Computed values

wurtzite beryllium oxide, migration of the In interstitial, path: the lowest for long-range travel, charge +1
functional: DFT (PBEsol)
remark: a rival form or path lies close; not checked against measurements
activation volume for migration (positive when the barrier increases with pressure): 3.8 Å³
∂Em/∂ε_biax in the (001) plane, tensile strain positive: -3 meV/%
smallest signed change in migration barrier per unit tensile strain over all orientations, uniaxial stress along [100]: -10 meV/%
max. dE_m/dε over orientations (uniaxial stress ∥ [100], tensile ε > 0): 11 meV/%

rutile GeO2 (space group P42/mnm), Hf migration by the vacancy mechanism, path: the lowest for long-range travel along one line, on Ge's site, paired with a vacancy of Ge, charge -4
functional: DFT (PBEsol)
remark: a rival form or path lies close; not checked against measurements
activation volume for migration (positive when the barrier increases with pressure): 0.6 Å³
∂Em/∂ε_biax in the (001) plane, tensile strain positive: 91 meV/%
smallest signed change in migration barrier per unit tensile strain over all orientations, uniaxial stress along [100]: -29 meV/%
max. dE_m/dε over orientations (uniaxial stress ∥ [100], tensile ε > 0): 74 meV/%